LDA predicts that the (11-20) surface of Cr4InAlC2 [P-6m2] (7.2 Å film) (remark: doubtful: it includes the strain energy of another functional's geometry) has a specific surface energy of 2.64 J/m^2.
HSE06 gives a (11$\bar{2}$0)-oriented SrSn$_2$Te$_3$ surface [P$\bar{3}$m1] (film thickness 9.0 Å) a specific surface energy of 0.28 J/m^2.
MS0 predicts that the (100) surface of Co2Cu5 [Immm] (3.7 Å film) (remark: doubtful: it includes the strain energy of another functional's geometry) has a specific surface energy of 2.03 J/m^2.
PET-OMat-S (machine-learned potential) gives a (100)-oriented Sr$_3$Al$_2$Sn$_2$ surface [Immm] (film thickness 4.5 Å) a specific surface energy of 0.65 J/m^2.
MACE-MPA-0 (machine-learned potential) gives a (100)-oriented Na$_2$UO$_4$ surface [Pbam] (film thickness 5.7 Å) a specific surface energy of 0.53 J/m^2.
HSE06 gives the (110) surface of Ru2NiCu [P4/mmm] (7.2 Å film) (remark: doubtful: it includes the strain energy of another functional's geometry) a specific surface energy of 2.67 J/m^2.
r2SCAN predicts that a (11$\bar{2}$0)-oriented Pt$_3$Ag surface [R$\bar{3}$m] (film thickness 5.5 Å) has a specific surface energy of 1.94 J/m^2.
LDA predicts that a (110)-oriented In$_2$AsSb surface [I$\bar{4}$2d] (film thickness 8.9 Å) (remark: doubtful: it includes the strain energy of another functional's geometry) has a specific surface energy of 0.56 J/m^2.
r2SCAN predicts that a (10$\bar{1}$0)-oriented AcOH surface [R$\bar{3}$m] (film thickness 3.6 Å) (remark: doubtful: it includes the strain energy of another functional's geometry) has a specific surface energy of 0.95 J/m^2.
LDA gives a (11$\bar{2}$0)-oriented InSn$_2$Te$_3$ surface [P$\bar{3}$m1] (film thickness 4.4 Å) (remark: doubtful: it includes the strain energy of another functional's geometry) a specific surface energy of 0.31 J/m^2.
PET-OMat-S (machine-learned potential) predicts that a (11$\bar{2}$0)-oriented Ti$_4$InC$_2$P surface [P$\bar{6}$m2] (film thickness 7.8 Å) has a specific surface energy of 2.12 J/m^2.
PET-OMat-S (machine-learned potential) predicts that a (010)-oriented Hf$_2$Se$_3$ surface [C2/c] (film thickness 5.6 Å) has a specific surface energy of 0.63 J/m^2.